DFT results

r2SCAN on HSE06 geometries run on ZnO (zinc oxide), Cu–Li complex (CuZn–LiZn), charge 0, spin 1, about Cs symmetry, nucleus: Cu with 4 O at 1.85 to 1.92 Å, part of the defect and with the most spin (remark: transition-metal guests' couplings missed their lab check; the orbital term is left out, and may be large) finished: dipolar ⁶³Cu hyperfine coupling A_dip (A∥ = A_iso + 2A_dip) = -36.6 MHz
r2SCAN on HSE06 geometries run on C (space group Fd-3m), Hg on C's site, charge -1, spin 1/2, about C3v symmetry, nucleus: C with 4 C at 1.52 to 1.55 Å, 2.28 Å from the atom with the most spin, mean of 3 alike (remark: in a test radical the isotropic part was over 25% off the all-electron value) finished: A_iso(¹³C) = 35.8 MHz, ¹³C anisotropic hyperfine parameter b (A∥ = a + 2b) = 4.08 MHz
r2SCAN molecular dynamics run on reconstructed bare m-HfO₂ (001) doped with S on O sites (11.4 nm⁻²), recoil ejection of HfS from the surface, kick along the outward normal to the group HfS as a whole with ligands that it shared with its neighbours, which has 2 Hf-O, 4 Hf-S and 2 S-Hf bonds to the surface and whose Hf lies 1.36 Å below the highest atom, 1.06 nm² cell at 0 K, one trajectory after a recoil of 19.54 eV finished: maximum atomic displacement in the slab as the HfS clears the surface = 2.03 Å
PBEsol + transition-state theory with r2SCAN vibrations run on MoSi2 (space group I4/mmm), 0.2 at.% excess Si (remark: the same calculation in r2SCAN missed its lab check on diffusion in compounds; a lower path may exist; may not be converged with the cell's size) finished: local Arrhenius slope −k_B ∂ln D/∂(1/T) at 300 °C for net-transport, non-tracer D of whole formula units along c = 6.43 eV, lg(D_∥c/(cm²/s)) for net, non-tracer transport of complete formula units, T = 100 °C = -88.7, lg(D_∥c/(cm²/s)) for net, non-tracer transport of complete formula units, T = 300 °C = -58.3, lg(D_∥c/(cm²/s)) for net, non-tracer transport of complete formula units, T = 400 °C = -49.9